Calculated properties

- silica, lattice Si atom given an initial recoil energy, α-quartz structure, bonded to 4 O, 180-atom cell at 0 K, kicked along [-0.41 0.18 0.24 -1], 51° from pointing at a bonded neighbour, on a line that passes 1.2 Å from the O atom 1.1 Å ahead, one trajectory after a recoil of 32.6 eV: RPBE on r²SCAN geometries (remark: not checked against measurements) trajectory's peak potential energy above that of the defect-free crystal 22.14 eV
- cubic ordered Si0.5Ge0.5 [F-43m, #216], lattice Si atom given an initial recoil energy, bonded to 4 Ge, 144-atom cell at 0 K, kicked along [-1 0.15 0.55], 46° from pointing at a bonded neighbour, on a line that passes 1.1 Å from the Ge atom 4.5 Å ahead, one trajectory after a recoil of 29.7 eV: HSE06 on r²SCAN geometries (remark: not checked against measurements) trajectory's peak potential energy above that of the defect-free crystal 24.23 eV
- disilicon dinitride oxide, lattice Si atom given an initial recoil energy, sinoite structure, axes c < b < a, bonded to 3 N and 1 O, 200-atom cell at 0 K, kicked along [-1 -0.34 0.94], 36° from pointing at a bonded neighbour, on a line that passes 0.9 Å from the N atom 3.8 Å ahead, one trajectory after a recoil of 32.6 eV: r²SCAN molecular dynamics E_pot(t = 37.44 fs) − E_pot(perfect crystal) 22.19 eV, E_pot(t = 56.47 fs) − E_pot(perfect crystal) 23.22 eV, E_pot(t = 81.71 fs) − E_pot(perfect crystal) 24.84 eV, E_pot(t = 124.68 fs) − E_pot(perfect crystal) 23.37 eV, E_pot(t = 185.62 fs) − E_pot(perfect crystal) 22.07 eV, E_pot(t = 276.77 fs) − E_pot(perfect crystal) 20.79 eV
- BN [F-43m], recoiling N atom, bonded to 4 B, 184-atom cell at 0 K, kicked along [-0.2 -1 -0.57], 29° from pointing at a bonded neighbour, on a line that passes 0.8 Å from the B atom 1.4 Å ahead, one trajectory after a recoil of 35.7 eV: r2SCAN (remark: not checked against measurements) trajectory's peak potential energy above that of the defect-free crystal 29.70 eV
- ordered In0.5Ga0.5As, lattice In atom given an initial recoil energy, CuAu-ordered zinc blende structure, bonded to 4 As, 144-atom cell at 0 K, kicked along [-0.52 -0.3 1], 24° from pointing at a bonded neighbour, on a line that passes 1.1 Å from the As atom 2.4 Å ahead, one trajectory after a recoil of 17.2 eV: HSE06 on r²SCAN geometries (remark: not checked against measurements) trajectory's peak potential energy above that of the defect-free crystal 14.21 eV
- GaP [F-43m], recoiling Ga atom, bonded to 4 P, 144-atom cell at 0 K, kicked along [-1 1 0.2], 43° from pointing at a bonded neighbour, on a line that passes 0.5 Å from the Ga atom 3.8 Å ahead, one trajectory after a recoil of 13.1 eV: r2SCAN (remark: not checked against measurements) trajectory's peak potential energy above that of the defect-free crystal 10.26 eV
- hafnium oxide, lattice O atom given an initial recoil energy, monoclinic baddeleyite structure, axes a < b < c, β = 99°, bonded to 4 Hf, 192-atom cell at 0 K, kicked along [1 0.58 -0.25], 31° from pointing at a bonded neighbour, on a line that passes 1.0 Å from the O atom 2.8 Å ahead, one trajectory after a recoil of 35.7 eV: RPBE on r²SCAN geometries (remark: not checked against measurements) trajectory's peak potential energy above that of the defect-free crystal 25.44 eV
- AlSb [F-43m], recoiling Al atom, bonded to 4 Sb, 144-atom cell at 0 K, kicked along [1 1 0.17], 28° from pointing at a bonded neighbour, on a line that passes 0.5 Å from the Al atom 4.3 Å ahead, one trajectory after a recoil of 15.7 eV: PBEsol on r²SCAN geometries (remark: not checked against measurements) trajectory's peak potential energy above that of the defect-free crystal 11.30 eV